DFT results

At the r²SCAN level, CaSc2Ni2 intermetallic (P4/mbm, no. 127) shows a spectral extent of optical hyperbolicity of 0.00 eV and a mean imaginary dielectric constant ε₂ due to interband transitions at wavelengths of 800 to 2500 nm of 31.
According to r²SCAN, Y6SiS5 (C2/m) has a single-crystal elastic constant C46 of 25.6 GPa.
According to r²SCAN, Zn2GaAl3 intermetallic (P63/mmc, no. 194) has a formation enthalpy of 0.05 eV per atom.
At the r²SCAN level, the barium silicide Ba3Si2 (Cmmm, no. 65) shows an atomic volume of 37.5 Å3/atom.
According to r²SCAN, Mg4RuPtGe2 (P-6m2) has a Ru 4d partial density of states at the Fermi level per eV per Ru atom of 0.57, a Pt 5d partial density of states at the Fermi level per eV per Pt atom of 0.11, a Ge 4s partial density of states at the Fermi level per eV per Ge atom of 0.037 and a Ge 4p partial density of states at the Fermi level per eV per Ge atom of 0.28.
According to r²SCAN, the sodium silver mercury chloride Na3Ag3HgCl8 (R-3m, no. 166) has an average QTAIM atomic volume of Na of 9.2 Å^3, an average QTAIM atomic volume of Ag of 19.7 Å^3, an average QTAIM atomic volume of Hg of 19.4 Å^3 and an average QTAIM atomic volume of Cl of 29.8 Å^3.
At the r²SCAN level, HfZr3O8 (P1) shows a bulk elastic modulus of 210 GPa.
According to r²SCAN, Y4O4S3 (Amm2) has a calculated band gap Eg of 2.42 eV.
At the r²SCAN level, the strontium manganese germanide SrMnGe (P4/nmm, no. 129) shows a magnitude of the Mn quadrupole coupling constant of 10.0 MHz, a highest pure quadrupole resonance frequency of manganese of 3.00 MHz, an electric field gradient (EFG) Vzz at germanium nuclei of 2.79 ×10²¹ V/m², an electric field gradient asymmetry η at the germanium nucleus of 0.00, a magnitude of the Ge quadrupole coupling constant of 13.2 MHz and a highest pure quadrupole resonance frequency of germanium of 2.20 MHz.
According to r2SCAN+rVV10, Cl2Cs2NpS2 (I4/mmm, no. 139) has a Np-site μ_spin magnitude (incl. SOC) of 2.73 μ_B.
At the r²SCAN level, Ni5Pt4Au intermetallic (P4/mmm, no. 123) shows an optical reflectivity R at 450 nm of 62 %, an optical reflectivity R at 550 nm of 67 %, an optical reflectivity R at 633 nm of 71 % and an optical reflectivity R at 650 nm of 72 %.
According to r2SCAN+rVV10, C17H15CdNO6 (C2/c, no. 15) has a splitting of the top two valence bands of 0.00 eV.